According to DFT (r2SCAN), Pd<sub>8</sub>Al<sub>2</sub>Sb (No. 44) has a d<sub>NN</sub>(Pd–Al) of 2.49 Å and a d<sub>NN</sub>(Pd–Sb) of 2.59 Å.